First-principles data

Co4Pt (I4/m) (double counting: fixed, bands: r2scan, kelvin: 600) was studied in r2SCAN+DMFT at 600 K with a fixed double counting, paramagnetic, with an assumed rate for phonons, where its DMFT resistivity at 600 K equals 26 μΩ·cm.
(NO)(BF4) (P212121) was studied in r2SCAN+rVV10, where its bulk modulus B equals 18 GPa.
Within r2SCAN+rVV10, a (210) slab of W3Mo (Pm-3n) is found to have a surface energy of 3.91 J/m2.
Within perturbation theory (r2SCAN), KGeSb (P63mc) (temperature: 300, bands: hse06, carriers: electrons, doping: 19) is found to have an ε∞ (AMSET input) of 10.2.
Within DFT (r2SCAN), a (01-12) slab of 3R-CuRhO2 is found to have an ionization potential of 4.79 eV.
Ag2TiO3 (P-1) was studied in r2SCAN+U, where its heat of formation equals -1.74 eV atom⁻¹.
Gd3GaO6 (Cmc21) was studied in DFT (r2SCAN), where its ρ equals 7.64 g/cm^3, its decomposition energy ΔEd (compound minus competing phases) equals -9 meV per atom and its cohesive energy equals 6.54 eV atom⁻¹.
hexagonal Cu3P was studied in r2SCAN+rVV10, where its heat of formation equals -0.04 eV atom⁻¹. As measured, Cu3P (P63cm) has a formation enthalpy of -151 kJ/mol (hexagonal, 298 K).
Within r2SCAN+U, CuPd3O4 (Pmna) (temperature: 300) (remark: without scattering by spins) is found to have a largest eigenvalue of κ_lat (r2SCAN+U, phonon BTE, T = 300 K) of 59.36 W/m-K, a κl,avg (300 K, isotopically pure, BTE, r²SCAN+U) of 61.63 W/m-K, a lattice thermal conductivity along the a axis at room temperature from the Boltzmann transport equation with r2SCAN+U of 59.36 W/m-K, a lattice contribution to the thermal conductivity along b at room temperature (Peierls–Boltzmann equation, r2SCAN with a Hubbard U correction) of 51.18 W/m-K and a r²SCAN+U Boltzmann transport lattice thermal conductivity κ_lat along [001] at room temperature of 58.91 W/m-K.
Within strained cells' levels (r2SCAN, without spin-orbit coupling), ScSbTe3 (R3m) (temperature: 600, bands: hse06, carriers: holes, doping: 19) is found to have a deformation potential E_def of the valence band of 4.7 eV.
WSi2 (Fddd) was studied in Boltzmann transport at a constant relaxation time (r2SCAN's bands fitted to HSE06's, with spin-orbit coupling), where its Fermi surface complexity factor at 600 K for a hole concentration of 10²⁰ cm⁻³ equals 1.7.
Within G₀W₀@r2SCAN (with r2SCAN's spin-orbit coupling added), CaMg2Bi2 (P-3m1) is found to have a computed smallest direct gap from G0W0 with spin-orbit coupling of 0.94 eV and a computed difference between the direct and fundamental band gaps (G0W0+SOC) of 0.00 eV.